First-principles data

compound  symmetry  case  functional  remark  result
adsorbate-free Co(0001) surface  -  ordered monolayer of the alkyne C12H5F17 (R-C≡CH → RCC* + ½ H2, R = 1H,1H,2H,2H-perfluorodecyl), 3.17 molecules per nm², 1 per cell  BEEF-vdW on rev-vdW-DF2 geometries  not checked against measurements  monolayer formation energy per molecule from the uncoated substrate and the vapor (negative values favorable) -2.19 eV; Φ_bare 5.14 eV
α-Al2O3  R-3c  nearest-neighbor Y_{Al}–Ge_{Al} pair, charge -1, atom: Y with 9 O at 2.05 to 3.07 Å, part of the defect  r2SCAN ΔSCF  such values missed their lab check, which had only other elements  Y 3d XPS chemical shift vs. Y on the Al site (q = 0) -0.42 eV; initial-state term of ΔEB(Y 3d) (reference: Y on the Al site, defect charge 0) -0.32 eV; final-state component of the Y 3d CLS (vs. Y_Al with q = 0) -0.10 eV
polar orthorhombic (Pca21) ZrO2 with Ga on 6.25% of the cation sites and compensating vacancies on 1.56% of the O sites  -  (001) film at 0% biaxial strain, one quasi-random Zr30Ga2O63 cell, uniform polarization reversal with oxygen crossing the cation planes, through Pbcm  DFT-r2SCAN  not checked against measurements  switching barrier Eb 143.3 meV per formula unit; energy of the polarization-reversed state with respect to the starting state, for a fixed dopant arrangement 9.6 meV per formula unit; Ps along c (ΔP/2) 73.1 μC/cm2
baddeleyite-type HfO2  -  nearest-neighbor Cu_{i}–Mg_{Hf} pair, charge +2, spin 1/2, about C1 symmetry, nucleus: O with 3 Hf at 2.05 to 2.14 Å, 2.64 Å from the atom with the most spin  r2SCAN on HSE06 geometries  -  oxygen-17 quadrupole coupling constant (QCC) -1.82 MHz; spin-up minus spin-down electron count in the atom's Voronoi cell 0.111 electrons
Langmuir–Hinshelwood step IrCl(CO)3* + O* → IrCl(CO)2* + CO2* on the (111) surface of Ir precovered with 7.8 O per nm²  -  1.03 nm² cell  rev-vdW-DF2  the barrier may be too high, as the path starts above the reactants' lowest state; the layer rearranges into a higher form than its reference, and a lower one may exist; the barrier may be too low, as DFT didn't follow the whole path; a lower path may have been missed; DFT didn't follow the whole path  d(Ir–C) at the transition state for the bond being cleaved 1.99 Å; transition-state C–O distance for the bond being formed 1.77 Å; modulus of the imaginary harmonic frequency of the transition structure on a rigid slab 331 cm^-1; total net Bader charge of the adsorbed species in the TS geometry -0.48 e; zero-point energy correction to the forward activation energy -0.03 eV
wurtzite-structure AlN containing 8.33 at.% magnesium and 8.33 at.% silicon relative to total cations  -  (0001) film at 0% biaxial strain, one quasi-random Al40Mg4Si4N48 cell, uniform polarization reversal through the layered hexagonal structure  r2SCAN+rVV10  -  mean displacement of the anion sublattice relative to the cation sublattice 1.179 Å; anion effective charge Z_eff averaged over its displacement -2.98 e
cubic Y2O3  Ia-3  Fe on Y's site, charge +1, spin 2, on the Y site with 6 O at a mean 2.28 Å, about Ci symmetry, nucleus: O with 1 Fe at 1.94 Å and 3 Y at 2.37 to 2.43 Å, 1.94 Å from the atom with the most spin, mean of 2 alike  DFT-HSE06  -  p-orbital spin population in the atom's PAW sphere -0.008 electrons
oxidation of the Si-C bond of Si(OSiH3)2(OH)-CH3 (model cluster, low-k organosilicate) by aqueous PAA  -  3 further explicit waters, etchant at 1 mol/L, multistep oxidation  PBE0-D3(BJ)/SMD//B3LYP-D4  this method missed its lab check  ΔG of the reactant complex vs. separated reactants (25 °C) 18.9 kJ mol⁻¹; Gibbs energy change at 25 °C on going from the separated reactants to transition state 1 (Si-O formation accompanied by 3 H transfers) 101.1 kJ mol⁻¹; G(adduct intermediate) − G(separated reactants) at 25 °C 77.5 kJ mol⁻¹; Gibbs energy of the second transition state relative to the separated reactants (C-O forms, Si-C breaks, O-O breaks and 3 H transfers, 25 °C) 139.3 kJ/mol; relative free energy of the product complex (PC) at 25 °C, with the sum of the isolated reactants set to zero -311.5 kJ mol⁻¹
monoclinic O2Zr  P2_1/c  nearest-neighbor La_{Zr}–C_{O} pair, charge 0, spin 1/2, on the O site with 4 Zr at a mean 2.21 Å, about C1 symmetry, nucleus: Zr with 6 O at 2.03 to 2.22 Å and 1 C at 2.54 Å, 2.54 Å from the atom with the most spin  DFT-HSE06  the isotropic part lacks core polarization  ⁹¹Zr anisotropic hyperfine coupling constant b (A∥ = a + 2b) -12.0 MHz
a-InGaZnO (In:Ga:Zn = 3:2:1)  -  In atom (bonded to 6 O; 3.85 Å from the defect) at an O vacancy (charge 0; the missing O was bonded to 1 Ga and 3 Zn; nearest metals Zn at 1.6 Å, Ga at 1.7 Å, Zn at 2.3 Å, Zn at 2.5 Å and In at 3.2 Å)  HSE06 on r2SCAN geometries  such values missed their lab check, which had only other elements; a learned potential made the glass  ¹¹⁵In nuclear quadrupole coupling constant (C_Q) 189 MHz
α-cristobalite SiO2(101) with 4.9 single silanols per nm²  -  band of the symmetric C-H stretch of CH3 bonded to Al (4 modes per cell) at the reacting site after the step O-SiMe3* + Al2Me6 → O-Al2Me5* + SiMe4 (earlier: SiMe3(NMe2) binds at O-H and loses NMe2 as HNMe2), 1.6 nm² cell  rev-vdW-DF2  such values missed their lab check in r2SCAN+rVV10; the product may have lower forms  intensity-weighted band center in the harmonic approximation 2906 cm^-1
Hf(NMe2)4 on the clean Ni(100) surface  -  coverage 1.04 per nm², intact  rev-vdW-DF2  the same calculation in r2SCAN+rVV10 missed its lab check  E_ads (negative for stable adsorption) -2.87 eV
4H-SiC  P63mc  B on C's site next to S on C's site, in its lowest form at each charge  DFT-r2SCAN  not checked against measurements  relaxation volume ΔV_rel of the -1 charge state, Fermi energy at the valence band edge 16.1 Å^3; defect relaxation volume in charge state -1 at EF = E_CBM 15.8 Å^3; slope of defect formation energy vs. (001) biaxial tensile strain, charge state -1, Fermi level at VBM -413 meV/%; strain derivative of the defect formation energy for uniaxial stress along [100] (tensile strain positive), charge state -1, EF at the VBM, minimum over defect orientations -179 meV/%; upper limit over orientations of the formation energy vs. tensile strain slope, uniaxial stress along [100], charge -1, Fermi energy at the valence band edge -138 meV/%
clean SnO2(110) (rutile)  -  reaction Sn(OiPr)2* + iPrOH(g) → Sn(OiPr)3* + H* (on O) at a top Sn atom (originally bonded to 5 O), 1.29 nm² cell  RPBE//r2SCAN+rVV10  not checked against measurements; a state may be metastable; sensitive to the slab's thickness  ligand-uptake reaction energy -0.18 eV
C  Fd-3m  Al on C's site next to S on C's site, charge 0, spin 1/2, about Cs symmetry, nucleus: C with 3 C at 1.48 to 1.55 Å and 1 S at 1.71 Å, 1.71 Å from the atom with the most spin, mean of 2 alike  PBEsol on HSE06 geometries  -  A_iso(¹³C) 131 MHz; b(¹³C) (where A∥ = a + 2b) 16.8 MHz; spin-up minus spin-down electron count in the atom's Voronoi cell 0.157 electrons
NNb  P-6m2  Ta_{Nb} center, rich limits set by the pure elements or spontaneous vacancies, ignoring other compounds  RPBE on r2SCAN geometries  not checked against measurements  heat of solution of bulk tantalum at the Nb-rich limit 0.00 eV; heat of solution of bulk tantalum at the N-rich limit -1.91 eV